{"formula": "Cs2CrCl4", "sg": "I4/mmm", "case": "(110) surface, ending in half a plane of Cl over Cs2CrCl2", "xc": "r2SCAN+rVV10", "surface formation energy [J m⁻²]": 0.27}
{"formula": "Chevrel phase CaMo6S8 (10-11) surface", "case": "half a layer of Ca termination above S", "xc": "r2SCAN", "surface formation energy [J m⁻²]": 0.54}
{"formula": "barium magnesium antimonide BaMg2Sb2", "sg": "I4/mmm", "case": "(0 0 1) surface, half a layer of Ba termination above Sb", "xc": "r2SCAN+rVV10", "surface formation energy [J m⁻²]": 0.57}
{"formula": "YBO2Se", "sg": "Cmc21", "case": "(130) surface, ending in Se over O", "xc": "r2SCAN", "surface formation energy [J m⁻²]": 0.87}